Computed values

With DFT-HSE06, we obtain for PtRh2Cu3 [P3m1] an energy of formation of 0.0 eV per atom.
Calculations on PtMg2BaSi [I4mm] with DFT (LDA) yield a density of states within about 0.2 eV of the Fermi level of 0.465 states/eV per atom.
With DFT-r2SCAN, we obtain for Hf2ZrTa3Ti6 [Cmmm] a lowest optical phonon at the zone centre (negative if imaginary) of -48.72 cm⁻¹.
Calculations on W2AlCuO8 [C2/c] with DFT-PBEsol (remark: doubtful) yield a static permittivity of 20.
Calculations on YInSbAsO8 [I-4m2] with AM05 (remark: doubtful) yield a hole mass (harmonic mean over directions) of 3.061 m_e.
Calculations on TiRuAl6 [P4/mmm] with rMS-RPBEl yield a volume of 15 Å³ per atom.
With DFT (LDA), we obtain for MnPdLaGe2 [I-4m2] (+1% (110) biaxial strain) a calculated band gap of 0.0 eV.
Calculations on BiCaAsO6 [P312] with BEEF-vdW yield an elastic Debye temperature of 395.6 K.
Calculations on TiBe5 [P6/mmm] with DFT-r2SCAN yield a density of 2.735 g/cm³, a mean distance to the nearest neighbour of 2.188 Å, a lattice constant a of 4.372 Å, a lattice constant c of 3.409 Å and a mean distance from the Ti site to its 18 nearest neighbours of 2.689 Å.
With evGW@r²SCAN, we obtain for Ti2Pt2GeSi [R3m] (-2.25% uniaxial strain along [0001]) a calculated smallest direct gap of 1.973 eV.
Calculations on Sc2YS3 [P-3m1] with DFT-PBEsol yield an elastic constant C33 of 148.3 GPa, an elastic constant C44 of 90.94 GPa, a Drude plasma energy (mean over directions) of 6.265 eV, a Drude plasma energy (in the basal plane) of 6.157 eV, a Drude plasma energy (along c) of 6.476 eV and a resistivity times mean free path, ρλ (mean over directions) of 9.788 10⁻¹⁶ Ω m².
Calculations on Ca2RbKAsSb [P4mm] with PET-OMAD-S (machine-learned potential) yield a bulk modulus of 20 GPa.